Computed values

Crystal; System; Functional; Remark; Result
Ga dangling bond (backed by two As and one O) with Zn in place of the Ga near the interface of Al2O3 on cation-terminated In0.5Ga0.5As(001); 0.4 Å inside In0.5Ga0.5As from interface 1, the cation-terminated top In0.5Ga0.5As (001) surface capped by Al2O3; HISS; "one site in one model; a hybrid's energy for a metal is a doubtful reference; not checked against measurements"; passivation reaction energy (negative if exothermic) exchanging atoms with hcp Zn and α-Ga (Fermi level at mid-gap of In0.5Ga0.5As) -0.32 eV
Ga dangling bond (backed by three N) with Zn in place of the Ga near the interface of Al2SiO5 on GaN(0001); interface 1 (Al2SiO5 on Ga-polar GaN(0001)), 0.8 Å into the GaN; r2SCAN; "one site in one model; not checked against measurements"; passivation reaction energy (negative if exothermic) exchanging atoms with hcp Zn and α-Ga (Fermi level at mid-gap of GaN) 0.40 eV